{"formula": "triclinic CuAu₇(SeO₃)₈", "sg": "P-1", "case": "wavelength: 1310, thickness: 1000, diameter: 30, bias: 2, gap: HSE06, bands: semilocal", "xc": "HSE06, with r²SCAN's spin-orbit correction", "calculated band gap in the photodiode [eV]": 0.82}